First-principles data

crystal & space group & system & theory & remark & result \\
\hline
α-aluminum oxide & - & $\mathrm{Ru_{Al}}$ defect & r²SCAN with HSE06 band edges & a charge may not be stable & lowest stable charge -5 e \\
bimolecular gas-phase O-transfer step from CuCl + N$_2$O to CuOCl + N$_2$ & - & - & CCSD(T)//ωB97X-D3(BJ) & the same calculation in ωB97M-V missed its lab check on activation energies; a large T1 diagnostic; its basis overbinds saddles with such heavy atoms, so the barrier is probably too low & transition-state enthalpy at 298 K (relative to the separated reactants, triplet path, step 1 of 2) 180.8 kJ/mol \\
the gas-phase dissociative ionization e⁻ + ZrCpBr → ZrBr + Cp⁺ + 2 e⁻ & - & - & CCSD(T)//ωB97X-D3(BJ) & not checked against measurements; a ground state's spin is unsure & thermochemical threshold energy at 0 K 13.63 eV \\
solute C$_6$H$_{18}$N$_4$ in liquid H2O & - & singlet; ligand, in any protonation state: triethylenetetramine & B3LYP-D4/C-PCM with 12 explicit outer waters & - & mean number of hydrogen bonds donated to the outer waters 1.3; mean number of hydrogen bonds accepted from the outer waters 4 \\
tetragonal Mg$_2$Rh & I4/mmm, no. 139 & (111) top surface, current in that plane and perpendicular to [1-10], single crystal with fully diffuse surfaces & r²SCAN + a Boltzmann size-effect model & not checked against measurements; its bulk resistivity comes from a calculation that missed its lab check & square-wire resistivity at 295 K (5 nm wide) 23.7 μΩ cm; square-wire resistivity at 295 K (10 nm wide) 14.2 μΩ cm; square-wire resistivity at 295 K (20 nm wide) 9.35 μΩ cm \\
anatase TiO2 with 2 In for Ti and 2 F for O in 8 formula units & - & lowest arrangement found, stress-free, space group P-421m & r²SCAN+rVV10 & not checked against measurements & mean bond length of Ti 1.939 Å; shortest bond of Ti 1.847 Å; effective coordination number of Ti 5.9; largest displacement of Ti from its ideal site 0.21 Å; mean bond length of In 2.104 Å; shortest bond of In 2.047 Å \\
gaseous MoBr2(CO)4 & - & name: dibromotetracarbonylmolybdenum & B2GP-PLYP-D3(BJ)//ωB97X-D3(BJ) & the singlet is spin-contaminated, so the true gap is probably about twice this & electronic energy of the singlet relative to the triplet 0.21 eV \\
baddeleyite-type hafnia & - & $\mathrm{H_{i}}$ defect, charge -1 & DFT-r2SCAN & - & on-site force constant of H (softest direction) 3.2 eV/Å²; on-site force constant of H (intermediate direction) 7.2 eV/Å²; on-site force constant of H (stiffest direction) 8.7 eV/Å² \\
(10-11)-oriented hexagonal niobium disilicide surface & P6$_4$22, no. 181 & outer planes as cut: Si/NbSi/Nb/NbSi at depths of 0.0/0.5/1.1/1.7 Å & rev-vdW-DF2 & not checked against measurements & surface energy (at mid-range chemical potentials) 2.31 J/m2; surface energy (Si-poor limit) 2.23 J/m2; surface energy (Si-rich limit) 2.39 J/m2 \\
TaAs & I41md & free-standing 0.45 nm thick (112) film, 4 atomic layers, unlike faces with the top one Ta-terminated, 300 K, current along [1-10] & PBEsol + non-self-consistent spin-orbit coupling on rescaled r²SCAN geometries & not checked against measurements; very sensitive to the Fermi level & ballistic conductance per width 0.259 G₀/nm; ballistic conductance per cross-sectional area 0.0449 ×10¹⁵ S/m²; ratio to the bulk's ballistic conductance per area 1.26; ratio to the bulk's conductivity (at the same constant relaxation time) 0.708 \\
Zn on Au(110) in pseudomorphic registry & - & 1 monolayer & r²SCAN+rVV10 & includes a change of the substrate itself; a form with a torn or sheared substrate is lower & work function 4.25 eV; shortest distance from the first layer to substrate Au 2.60 Å; Bader charge per atom of the first layer 0.50 e; magnitude of the top layer's Hirshfeld spin moment per atom 0.00 μB \\
amorphous indium zinc oxide with an atomic In:Zn ratio of 2:1 & - & In atom (bonded to 7 O; to 5 O without the defect; 2.31 Å from the defect) at interstitial H (charge -1; as a hydroxyl; nearest metals In at 2.3 Å, Zn at 2.3 Å, In at 2.4 Å, In at 2.5 Å and In at 2.9 Å) & DFT-r2SCAN & such values missed their lab check, which had only other elements; a learned potential made the glass; it may ionize in a larger cell; metals trap two of the electrons, and in HSE06 such forms are almost never as stable as charge +1; includes a lasting rearrangement of the glass & quadrupole coupling C_Q of ¹¹⁵In -292 MHz; field-gradient asymmetry η 0.73 \\